r²SCAN+U+rVV10 run on monoclinic Cl6CuU in C2/m finished: average Bader volume of Cu = 12.1 Å^3, average Bader volume of U = 17.2 Å^3, average Bader volume of Cl = 28.5 Å^3
r²SCAN run on La5AlSi2O13 in Pm finished: hole mass along the b-axis = 0.85 mₑ, effective mass of holes at 3° to the ab-plane normal = 17 mₑ, hole effective mass at 3 degrees from the crystallographic a direction = 28 mₑ
r²SCAN+U run on orthorhombic BaDy2MnO5 in Pnma (remark: 4f levels left out; 4f moments left out) finished: band gap pressure coefficient = -28.2 meV/GPa, calculated ∂Eg/∂(ln V) = 3.78 eV, calculated volume deformation potential of the minimum direct band gap = 3.82 eV, d ln μ/d ln V of the magnetic moment μ = 0.04, bulk modulus (K) = 134 GPa
r²SCAN run on Li3Mg2PuO6 in C2/m finished: hole mass along the b-axis = 8.9 mₑ, hole effective mass at 14° from [101] = 8.9 mₑ, hole effective mass at 15° from [10−1] = 40 mₑ
r²SCAN run on rhombohedral Na4Pu3S8Y in R-3m finished: average Bader volume of Na = 9.5 Å^3, average Bader volume of Y = 14.6 Å^3, average Bader volume of Pu = 20.4 Å^3, average Bader volume of S = 32.9 Å^3
r²SCAN+rVV10 run on C22H26CdN8O6 in P-1 finished: electron effective mass m* = 29.00 mₑ
r²SCAN run on tetragonal CaGa4Ir4La in P4/mmm finished: bulk modulus K = 123 GPa
r²SCAN run on monoclinic InNa3O8P2 in P21/c finished: closest P–O contact distance = 1.51 Å, closest In–O contact distance = 2.15 Å, closest Na–O contact distance = 2.22 Å
r²SCAN run on tetragonal AsTa3 in I-4 finished: product of resistivity and electron mean free path along the least favourable axis = 39.5 ×10⁻¹⁶ Ω m²
HSE06 run on AlSn4S6 in Cc finished: max abs(m) in Sn atomic spheres = 0.15 μB, max abs(m) in S atomic spheres = 0.14 μB
r²SCAN run on orthorhombic GaMg2N4V in Pmn21 finished: electron effective mass along c = 2.5 mₑ, me*[100] = 3.1 mₑ, effective mass of electrons along the crystallographic b axis = 11 mₑ
r²SCAN run on orthorhombic Ca2IrN2Rh in Pmmm finished: 3d-projected local density of states at the Fermi level per eV per calcium atom = 0.15, 4d-projected local density of states at the Fermi level per eV per rhodium atom = 0.70, 5d-projected local density of states at the Fermi level per eV per iridium atom = 0.62, 2p-projected local density of states at the Fermi level per eV per nitrogen atom = 0.25
r²SCAN+rVV10 run on trigonal InSe6Ti3 in P-3m1 finished: L* value = 67, color coordinate a* = 8, color parameter b* = 7, CIE 1976 a,b chroma = 11
r²SCAN+rVV10 run on tetragonal As2Ca4Sb in I-42d finished: closest Ca–As contact distance = 2.95 Å, closest Ca–Sb contact distance = 3.10 Å
r²SCAN run on monoclinic AsClHg2P2 in C2/c finished: average Hg Bader charge = 0.37 e, average As Bader charge = 0.11 e, average P Bader charge = -0.08 e, average Cl Bader charge = -0.68 e
r²SCAN run on tetragonal Ge2Pt7Zn in I4/mmm finished: bulk modulus K = 210 GPa